Simulation summary

a single gas-phase pair of neutral B and K atoms (lowest-energy electronic solution found, vs. two non-interacting atoms) was studied in scalar-relativistic r2SCAN (remark: not checked against measurements), where its interatomic potential at 0.07 Å equals 12160.1 eV, its interatomic potential at 0.1 Å equals 7204.4 eV, its interatomic potential at 0.125 Å equals 5078.9 eV, its interatomic potential at 0.15 Å equals 3771.9 eV, its interatomic potential at 0.2 Å equals 2288.3 eV and its interatomic potential at 0.25 Å equals 1480.5 eV.

a single gas-phase pair of neutral Re and Pb atoms (lowest-energy electronic solution found, vs. two non-interacting atoms) was studied in scalar-relativistic Hartree-Fock (remark: not checked against measurements; lacks spin-orbit coupling, which matters here), where its interatomic potential at 2 Å equals 6.470 eV, its interatomic potential at 2.2 Å equals 2.283 eV and its interatomic potential at 2.4 Å equals 0.363 eV.

Within scalar-relativistic PBE0, an isolated pair of neutral Ag and Sn atoms (lowest electronic state found, relative to the separate atoms) (remark: not checked against measurements) is found to have an interatomic potential at 1.4 Å of 46.14 eV, an interatomic potential at 1.5 Å of 29.38 eV, an interatomic potential at 1.6 Å of 18.57 eV, an interatomic potential at 1.8 Å of 6.710 eV, an interatomic potential at 2 Å of 1.577 eV and an interatomic potential at 2.2 Å of -0.591 eV.

a single gas-phase pair of neutral Sr and Re atoms (lowest-energy electronic solution found, vs. two non-interacting atoms) was studied in scalar-relativistic Hartree-Fock (remark: not checked against measurements), where its interatomic potential at 0.35 Å equals 9653.0 eV, its interatomic potential at 0.4 Å equals 6636.6 eV, its interatomic potential at 0.45 Å equals 4675.8 eV, its interatomic potential at 0.5 Å equals 3318.8 eV, its interatomic potential at 0.6 Å equals 1746.3 eV and its interatomic potential at 0.7 Å equals 999.4 eV.

Within scalar-relativistic LDA, a single gas-phase pair of neutral Pd and Sb atoms (lowest-energy electronic solution found, vs. two non-interacting atoms) (remark: not checked against measurements) is found to have an interatomic potential at 0.8 Å of 644.5 eV, an interatomic potential at 0.9 Å of 403.8 eV, an interatomic potential at 1 Å of 259.4 eV, an interatomic potential at 1.1 Å of 167.9 eV, an interatomic potential at 1.2 Å of 107.4 eV and an interatomic potential at 1.3 Å of 67.40 eV.

an isolated pair of neutral I and Bi atoms (lowest electronic state found, relative to the separate atoms) was studied in scalar-relativistic Hartree-Fock (remark: not checked against measurements), where its interatomic potential at 0.4 Å equals 9340.2 eV, its interatomic potential at 0.45 Å equals 6587.9 eV, its interatomic potential at 0.5 Å equals 4811.9 eV, its interatomic potential at 0.6 Å equals 2723.0 eV, its interatomic potential at 0.7 Å equals 1600.0 eV and its interatomic potential at 0.8 Å equals 990.0 eV.

a single gas-phase pair of neutral C and Ti atoms (lowest-energy electronic solution found, vs. two non-interacting atoms) was studied in scalar-relativistic ωB97M-V (remark: not checked against measurements), where its interatomic potential at 0.35 Å equals 843.7 eV, its interatomic potential at 0.4 Å equals 608.3 eV, its interatomic potential at 0.45 Å equals 452.8 eV, its interatomic potential at 0.5 Å equals 342.2 eV, its interatomic potential at 0.6 Å equals 193.4 eV and its interatomic potential at 0.7 Å equals 106.6 eV.

Within scalar-relativistic ωB97M-V, a single gas-phase pair of neutral C and Zr atoms (lowest-energy electronic solution found, vs. two non-interacting atoms) (remark: not checked against measurements) is found to have an interatomic potential at 0.125 Å of 11120.5 eV, an interatomic potential at 0.15 Å of 8024.4 eV, an interatomic potential at 0.2 Å of 4683.2 eV, an interatomic potential at 0.25 Å of 3037.7 eV, an interatomic potential at 0.3 Å of 2034.4 eV and an interatomic potential at 0.35 Å of 1393.3 eV.

a single gas-phase pair of neutral Ni and Hf atoms (lowest-energy electronic solution found, vs. two non-interacting atoms) was studied in scalar-relativistic r2SCAN (remark: not checked against measurements; lacks spin-orbit coupling, which matters here), where its interatomic potential at 1.6 Å equals 2.395 eV, its interatomic potential at 1.8 Å equals -1.555 eV and its interatomic potential at 2 Å equals -2.805 eV.

an isolated pair of neutral Xe and Hf atoms (lowest electronic state found, relative to the separate atoms) was studied in scalar-relativistic MP2 (remark: not checked against measurements), where its interatomic potential at 0.4 Å equals 8388.9 eV, its interatomic potential at 0.45 Å equals 5785.4 eV, its interatomic potential at 0.8 Å equals 764.7 eV, its interatomic potential at 0.9 Å equals 476.6 eV, its interatomic potential at 1 Å equals 309.3 eV and its interatomic potential at 1.1 Å equals 205.3 eV.

an isolated pair of neutral Zn and Pt atoms (lowest electronic state found, relative to the separate atoms) was studied in scalar-relativistic Hartree-Fock (remark: not checked against measurements; lacks spin-orbit coupling, which matters here), where its interatomic potential at 1.6 Å equals 11.90 eV, its interatomic potential at 1.8 Å equals 4.334 eV, its interatomic potential at 2 Å equals 1.378 eV and its interatomic potential at 2.2 Å equals 0.031 eV.

Within scalar-relativistic Hartree-Fock, a single gas-phase pair of neutral H and Zr atoms (lowest-energy electronic solution found, vs. two non-interacting atoms) (remark: not checked against measurements) is found to have an interatomic potential at 0.05 Å of 7664.5 eV, an interatomic potential at 0.07 Å of 4801.4 eV, an interatomic potential at 0.1 Å of 2817.0 eV, an interatomic potential at 0.125 Å of 1959.7 eV, an interatomic potential at 0.15 Å of 1423.9 eV and an interatomic potential at 0.2 Å of 826.0 eV.

an isolated pair of neutral Fe and Re atoms (lowest electronic state found, relative to the separate atoms) was studied in scalar-relativistic LDA (remark: not checked against measurements; lacks spin-orbit coupling, which matters here), where its interatomic potential at 1 Å equals 124.5 eV, its interatomic potential at 1.1 Å equals 70.67 eV, its interatomic potential at 1.2 Å equals 38.55 eV, its interatomic potential at 1.3 Å equals 19.52 eV, its interatomic potential at 1.4 Å equals 8.452 eV and its interatomic potential at 1.5 Å equals 2.179 eV.

Within scalar-relativistic r2SCAN, a single gas-phase pair of neutral Y and Bi atoms (lowest-energy electronic solution found, vs. two non-interacting atoms) (remark: not checked against measurements) is found to have an interatomic potential at 0.8 Å of 748.6 eV, an interatomic potential at 0.9 Å of 464.8 eV and an interatomic potential at 1 Å of 298.4 eV.

Within scalar-relativistic ωB97M-V, a single gas-phase pair of neutral Li and Rh atoms (lowest-energy electronic solution found, vs. two non-interacting atoms) (remark: not checked against measurements) is found to have an interatomic potential at 1.4 Å of 2.284 eV, an interatomic potential at 1.5 Å of 1.223 eV, an interatomic potential at 1.6 Å of 0.261 eV, an interatomic potential at 1.8 Å of -0.854 eV and an interatomic potential at 2 Å of -1.385 eV.

Within scalar-relativistic CCSD(T), a single gas-phase pair of neutral He and Al atoms (lowest-energy electronic solution found, vs. two non-interacting atoms) (remark: not checked against measurements) is found to have an interatomic potential at 0.25 Å of 429.9 eV, an interatomic potential at 0.3 Å of 301.9 eV, an interatomic potential at 0.35 Å of 224.7 eV, an interatomic potential at 0.4 Å of 174.2 eV, an interatomic potential at 0.45 Å of 137.0 eV and an interatomic potential at 0.5 Å of 107.9 eV.

a single gas-phase pair of neutral Ge and Au atoms (lowest-energy electronic solution found, vs. two non-interacting atoms) was studied in scalar-relativistic LDA (remark: not checked against measurements), where its interatomic potential at 0.35 Å equals 8697.1 eV, its interatomic potential at 0.4 Å equals 5960.9 eV, its interatomic potential at 0.45 Å equals 4209.0 eV, its interatomic potential at 0.5 Å equals 3012.0 eV, its interatomic potential at 0.6 Å equals 1577.2 eV and its interatomic potential at 0.7 Å equals 881.1 eV.

a single gas-phase pair of neutral Sr and Au atoms (lowest-energy electronic solution found, vs. two non-interacting atoms) was studied in scalar-relativistic Hartree-Fock (remark: not checked against measurements), where its interatomic potential at 0.8 Å equals 667.2 eV, its interatomic potential at 0.9 Å equals 408.1 eV, its interatomic potential at 1 Å equals 253.6 eV, its interatomic potential at 1.1 Å equals 160.9 eV, its interatomic potential at 1.2 Å equals 104.0 eV and its interatomic potential at 1.3 Å equals 68.28 eV.

Within scalar-relativistic PBE0, a single gas-phase pair of neutral F and Br atoms (lowest-energy electronic solution found, vs. two non-interacting atoms) (remark: not checked against measurements) is found to have an interatomic potential at 1.6 Å of -2.231 eV.

an isolated pair of neutral Ar and Ca atoms (lowest electronic state found, relative to the separate atoms) was studied in scalar-relativistic LDA (remark: not checked against measurements), where its interatomic potential at 0.5 Å equals 828.0 eV, its interatomic potential at 0.6 Å equals 505.1 eV, its interatomic potential at 0.7 Å equals 328.3 eV, its interatomic potential at 0.8 Å equals 210.8 eV, its interatomic potential at 0.9 Å equals 134.8 eV and its interatomic potential at 1 Å equals 89.64 eV.

Within scalar-relativistic LDA, a single gas-phase pair of neutral H and Rb atoms (lowest-energy electronic solution found, vs. two non-interacting atoms) (remark: not checked against measurements) is found to have an interatomic potential at 1.2 Å of 5.014 eV, an interatomic potential at 1.3 Å of 3.110 eV, an interatomic potential at 1.4 Å of 1.688 eV, an interatomic potential at 1.5 Å of 0.616 eV, an interatomic potential at 1.6 Å of -0.192 eV and an interatomic potential at 1.8 Å of -1.232 eV.

a single gas-phase pair of neutral Be and Ne atoms (lowest-energy electronic solution found, vs. two non-interacting atoms) was studied in scalar-relativistic LDA (remark: not checked against measurements), where its interatomic potential at 2 Å equals 0.359 eV, its interatomic potential at 2.2 Å equals 0.191 eV, its interatomic potential at 2.4 Å equals 0.086 eV, its interatomic potential at 2.6 Å equals 0.024 eV, its interatomic potential at 2.8 Å equals -0.008 eV and its interatomic potential at 3 Å equals -0.021 eV.

an isolated pair of neutral Cu and Nb atoms (lowest electronic state found, relative to the separate atoms) was studied in scalar-relativistic CCSD(T) (remark: not checked against measurements), where its interatomic potential at 2 Å equals -0.557 eV and its interatomic potential at 2.2 Å equals -1.494 eV.

Within scalar-relativistic CCSD(T), an isolated pair of neutral Ca and Pb atoms (lowest electronic state found, relative to the separate atoms) (remark: not checked against measurements) is found to have an interatomic potential at 0.45 Å of 3085.7 eV, an interatomic potential at 0.5 Å of 2255.6 eV, an interatomic potential at 0.6 Å of 1286.1 eV, an interatomic potential at 0.7 Å of 755.4 eV, an interatomic potential at 0.8 Å of 461.1 eV and an interatomic potential at 0.9 Å of 294.4 eV.